DFT results

Q: What does HSE give for tetragonal Ag1 O2 Pb1 in P4/mmm?
A: The bulk modulus is 107 GPa.

Q: What does r2SCAN+rVV10 give for LaAl2Si2 in P-3m1 (+2% biaxial strain in the (0001) plane)?
A: The theoretical band gap is 0.00 eV.

Task: estimate the GGA-PBEsol result for tetragonal Ge1 Nb2 Si1 Ta2 in P4mm.
Answer: volume 16.4 Å³/atom

Q: What does r²SCAN give for tetragonal H1 V2 in I4₁/amd?
A: The density of states within about 0.4 eV of the Fermi level is 0.685 states/eV per atom.

Task: estimate the HSE result for trigonal Hg1 Se1 in P3₂21 (-0.75% uniaxial strain along [1-100]).
Answer: lattice constant a 4.513 Å, lattice constant c 9.938 Å, density 7.909 g/cm³, mean distance to the nearest neighbour 2.486 Å, shortest distance from Se to its first shell of neighbours 2.486 Å and longest distance from Se to its first shell of neighbours 2.487 Å
Experiment gives unstrained Hg1 Se1 (F-43m) a density of 8.25 g/cm³ (300 K).

Task: estimate the PET-OMat-S (machine-learned potential) result for V3Au2 in I4/mmm.
Answer: volume 15.2 Å³/atom

Task: estimate the HSE result for orthorhombic Hf2 N3 Sc1 in Immm (remark: doubtful: it includes the strain energy of another functional's geometry).
Answer: formation energy -1.93 eV/atom

Task: estimate the MS-B86bl result for tetragonal As4 Ga1 In4 Sb1 in I4̄m2 (+0.75% biaxial strain in the (001) plane).
Answer: theoretical band gap 0.00 eV

Task: estimate the GGA-PBEsol result for triclinic Au2 Ba2 Na2 Se3 Te1 in P1.
Answer: static dielectric constant 11.8

Q: What does GGA-PBEsol give for cubic Ba1 O4 Y2 in Fd3̄m (+1.5% biaxial strain in the (110) plane)?
A: The lowest optical phonon at the zone centre (negative if imaginary) is 103.5 cm⁻¹, the mean lattice thermal conductivity at 300 K is 7.622 W/(m K) and the mean lattice thermal conductivity at 300 K with a single isotope of each element is 7.637 W/(m K).
Experimentally, unstrained Ba1 O4 Y2 (orthorhombic, Pnma) has a thermal conductivity of 3.1 W/(m K) (298 K).

Q: What does PET-OMat-S (machine-learned potential) give for hexagonal As1 Cu2 P1 Sr2 in P6̄m2?
A: The volume is 21.9 Å³/atom.

Q: What does EAM (force field) give for tetragonal Cu2 Pd5 Pt1 in I4/mmm?
A: The shear modulus (Hill average) is 57.61 GPa, the Young's modulus (Hill average) is 156.0 GPa, the highest zone-centre vibration of the computed cell is 239.7 cm⁻¹, the energy of mixing from Pd3Cu and Pt3Cu in the Pm-3m structure is 26.87 meV/atom, the Poisson's ratio (Hill average) is 0.354 and the longitudinal speed of sound in a polycrystal is 4.477 km/s.